DFT results

HSE06-D3(BJ)//r2SCAN+rVV10 predicts that the reaction C8H17S* + H2O → OctSH + OH* at a full inhibitor layer of 1-octanethiol (bound by OctSH + OH* → C8H17S* + H2O; 4.2 per nm²) on amorphous HfO2 surface with an OH density of 6.7 nm⁻² (1.19 nm² cell) (remark: r2SCAN+rVV10 missed its lab check on layers' densities and losses; one patch of a glass that a learned potential made) has an activation barrier relative to the adsorbed state of 0.91 eV, a TS energy relative to separated reactants of -0.09 eV, an energy of the adsorbed products relative to the separated reactants of -1.25 eV, a net reaction energy with reactants and products at infinite separation of 0.38 eV and a by-product desorption energy of 1.64 eV.
transition-state theory on rev-vdW-DF2//r2SCAN+rVV10 gives the reaction SiH3(NSi2H6) → SiH3* + NSi2H6* at a full inhibitor layer of butanethiol (bound by BuSH → C4H9S* + ½ H2; 5.6 per nm²) on TiN(100) (clean surface) (1.78 nm² cell, gas at 10 Pa) (remark: not checked against measurements; from a constrained structure, not a true saddle; the inhibitors move aside, over an unknown barrier; the reference layer relaxed to a lower form; with estimated vibrations) a common logarithm of the forward reaction rate coefficient (per second, from the adsorbed state) at 250 °C of -37.6.
transition-state theory on rev-vdW-DF2//r2SCAN+rVV10 predicts that H2 adsorbed on a full inhibitor layer of methanethiol (bound by MeSH → CH3S* + ½ H2; 8.1 per nm²) on clean tungsten (110) surface (1.48 nm² cell) (remark: r2SCAN+rVV10 missed its lab check on layers' densities and losses) has a log10(k_des/s⁻¹) for molecular desorption at 450 °C of 13.1.
ωB97M-V//r2SCAN+rVV10 predicts that the reaction [C4H9S]* + Ru(tmm)(CO)3 → [C4H9S]Ru(tmm)(CO)2* + CO (Ru(tmm)(CO)3 = tricarbonyl(trimethylenemethane)ruthenium) at a full inhibitor layer of butanethiol (bound by BuSH → C4H9S* + H*; 0.7 per nm²) on dehydrated surface of amorphous SiO2 bearing strained, exposed Si centers and 1.4 free OH groups per square nanometer (1.45 nm² cell) (remark: not checked against measurements; one patch of a glass that a learned potential made; the slab has a lower form) has an energy of the adsorbed products relative to the separated reactants of -0.02 eV and a net reaction energy with reactants and products at infinite separation of 0.19 eV.